Calculated properties

| Crystal | Symmetry | System | Functional | Remark | Result |
|---|---|---|---|---|---|
| VPdNi6 | No. 123 | neutral Ni on the Pd site, 32-atom supercell, elemental reference states | PET-OMat-S (machine-learned potential) | - | defect formation enthalpy ΔH_f 0.03 eV |
| KReBr6 | R-3 | Ru substituting for Re, 1 in 4 | SCAN+rVV10 | doubtful | density of states within about 0.4 eV of the Fermi energy 0.396 states/eV per atom; cell spin magnetic moment 8.962 Bohr magnetons; max. atomic spin moment m_s 1.938 Bohr magnetons |
| Ta4NiPt3Si4 | No. 215 | - | PET-OMat-S (machine-learned potential) | doubtful: the cell and its end members may not have kept one structure | TaPtSi–TaNiSi mixing energy (F-43m endmembers as reference) -2.098 meV atom⁻¹ |
| hexagonal Mn3Ge | - | Ir at the Ge position, 1 in every 6 substituted | LDA | doubtful: it includes the strain energy of another functional's geometry | energy of substitution -0.14 eV |